DFT results

Substitutional Mg on the Zr site paired with a vacant O site in baddeleyite (ZrO2) (-1 charge state, spin-1/2, at the O site with 3 Zr neighbors at an average distance of 2.09 Å, near-C1 symmetry) was studied in PBEsol on HSE06 geometries, where its summed spin population Σρ(Mg) equals 0.05 electrons, its summed spin population Σρ(O) equals 0.30 electrons and its summed spin population Σρ(Zr) equals 0.64 electrons.